According to rev-vdW-DF2, SiH$_2$* on Si-terminated NbSi$_2$(10$\bar{1}$2) has a shortest adsorbate-surface Si-Si bond length of 2.52 Å, a shortest adsorbate-to-substrate Si–Nb bond distance of 2.57 Å, a shortest adsorbate-to-substrate H–Nb bond distance of 1.92 Å and a longest Si–H bond in the adsorbed species of 1.72 Å.